HfZr2TiO8 (I-42m, No. 121) | r2SCAN | calculated direct gap Eg,dir: 4.003 eV
Hf2RuNi (I4/mmm, No. 139) | PBE | density ρ: 12.88 g cm⁻³ | average nearest-neighbour interatomic distance: 2.786 Å